Hg4TeSe3 (space group P-43m) | revTPSS (remark: doubtful: it includes the strain energy of another functional's geometry) | mixing enthalpy with respect to F-43m HgTe and F-43m HgSe 6.780 meV per atom